First-principles data

We ran r2SCAN+U+rVV10 on MoOF2 (Immm) and found that its largest magnetic moment from the spin density integrated over an atomic sphere is 1.13 μ_B.